Calculated properties

Compound	Space group	Method	Near-Fermi-level density of states (DOS, window half-width ≈ 0.2 eV) [states/eV per atom]	Voigt–Reuss–Hill shear modulus [GPa]	Polycrystalline Young's modulus (Hill) [GPa]	Elastic stiffness constant C11 [GPa]	Elastic stiffness constant C12 [GPa]	Elastic stiffness constant C13 [GPa]
tetragonal NbCoPtSi2	I-4m2	PBEsol	0.776	77.98	209.1	301.1	172.8	162.3